Computed values

compound & symmetry & case & theory & result \\
\hline
SrPd2Al & Pmmn & - & r²SCAN & ρ 6.15 g cm⁻³; energy relative to competing phases 9 meV atom⁻¹; cohesive energy (E$_{coh}$) 4.18 eV atom⁻¹; total DOS at the Fermi energy 0.32 per eV per atom \\
ScHf$_{2}$Sb & Cmcm & - & r²SCAN+rVV10 & net magnetization 0.00 μ_B/atom \\
CoNi2AlSi5 & C2/c & (10-2) surface, no spin & r²SCAN & workfunction 4.88 eV \\
Tb$_{7}$CoI$_{12}$ & R$\bar{3}$ & - & r²SCAN & volume 38.0 Å³ per atom \\